First-principles data

We ran LAK on r²SCAN geometries on Ga-doped 4H-SiC (P6₃mc, 1.0×10²¹ cm⁻³, 2.08% of C sites substituted) (neutral impurity under periodic boundary conditions, hexagonal-layer site surrounded by 4 Si, site-symmetry group 3m, cell held at the undoped r2SCAN lattice, without spin-orbit coupling) (remark: not checked against measurements; another form is close in energy, and other methods may prefer it; the valence band edge is ill-defined) and found that its calculated mean energy of the lowest minority-spin Ga p level in the gap (above the valence band edge) is 0.78 eV, its calculated bottom of the lowest minority-spin Ga p level in the gap (above the valence band edge) is 0.75 eV, its calculated top of the lowest minority-spin Ga p level in the gap (above the valence band edge) is 0.80 eV, its filling of the lowest minority-spin Ga p level in the gap is 100 % and its share on Ga of the lowest minority-spin Ga p level in the gap is 30 %.